Simulation summary

| Crystal | Symmetry | Method | Calculated density [g/cm3] | Decomposition energy (negative if stable) [meV per atom] | E_coh per atom [eV atom⁻¹] | DOS(E_F) [per eV per atom] |
|---|---|---|---|---|---|---|
| ZnRu2Ba2Sb4 | P-1 | DFT (r2SCAN) | 6.73 | 90 | 3.75 | 0.28 |